Calculated properties

PET-MAD-S 1.6 (machine-learned potential) predicts that a (100)-oriented MoPt₂ surface (space group Immm, #71) (9.6 Å thin film) has a surface energy of 2.64 J/m².